First-principles data

Q: What does hybrid DFT (HSE06) give for Ir on Ga's site in β-Ga2O3 (space group C2/m) (octahedral Ga site, neutral)?
A: The d(Ir–O) for the 4 closest O atoms is 2.04 Å, the Ir–O stretching force constant for the 4 nearest O neighbors is 12.0 eV/Å², the d(Ir–O) for the 5th–6th nearest O atoms is 2.07 Å and the radial spring constant between iridium and the 5th to 6th closest oxygen atoms is 9.6 eV/Å².